First-principles data

Within PBEsol+DMFT, a two-dimensional (2D) nanosheet of VSe5 (space group Cmcm) (2 layers) is found to have a largest lasting moment of a d shell in the paramagnet of 1.236 μB and a largest instantaneous moment of a d shell of 1.982 μB.
Within PBEsol+DMFT, Al2NiRh (space group P4/mmm) is found to have a largest lasting moment of a d shell in the paramagnet of 0.088 μB and a largest instantaneous moment of a d shell of 1.096 μB.
Within PBEsol+DMFT, IrRu2O6 (space group P-3m1) is found to have a largest lasting moment of a d shell in the paramagnet of 0.107 μB, a largest instantaneous moment of a d shell of 1.276 μB and a mass enhancement of the quasiparticles of 1.083.
Within PBEsol+DMFT, BiMnO4 (space group I41/amd) is found to have a largest lasting moment of a d shell in the paramagnet of 1.837 μB and a largest instantaneous moment of a d shell of 2.329 μB.
Within PBEsol+DMFT, a Sb-on-Mn substitution in ZnMnIn2F6 (space group Fm-3m) (1 in 4) is found to have a largest lasting moment of a d shell in the paramagnet of 4.914 μB and a largest instantaneous moment of a d shell of 4.922 μB.
Within PBEsol+DMFT, FeSi-type RuSi (space group P213) is found to have a largest lasting moment of a d shell in the paramagnet of 0.034 μB and a largest instantaneous moment of a d shell of 1.423 μB.
Within PBEsol+DMFT, TiAl3-type Pt3V is found to have a largest lasting moment of a d shell in the paramagnet of 0.649 μB and a largest instantaneous moment of a d shell of 1.972 μB.
Within PBEsol+DMFT, the (110) face of NiPt2Co (space group P4/mmm) (3.8 Å film) is found to have a largest lasting moment of a d shell in the paramagnet of 1.901 μB and a largest instantaneous moment of a d shell of 2.030 μB.